Calculated properties

## α-cristobalite SiO$_2$(101) surface with 4.9 single silanol groups per nm², band of the bend of OH bonded to Si (mixed with the Si-O stretch of OH bonded to Si; the 3rd highest in wavenumber of 3 such; one mode per cell) at the reacting site after the step O-H* + SiMe2(NMe2)2 → O-SiMe(NMe2)2* + CH4, simulation cell of 1.6 nm²
DFT (PBEsol) results
remark: not checked against measurements; the product may have lower forms
integrated IR absorption intensity per cell, polarised along the surface normal: 3.7 km/mol